Within r²SCAN shifted to the HSE06 gap, monoclinic Na2MnRh2Se6 (C2/m, no. 12) is found to have a refractive index in the long-wavelength limit of 3.67, an electronic contribution to the dielectric constant of 13.4, a real part of the complex refractive index at 589 nm of 3.59, a birefringence in the long-wavelength limit of 0.970, a birefringence value (Δn) at λ = 589 nm of 1.072 and an energy at which direct absorption first reaches 1 per micrometre of 0.85 eV.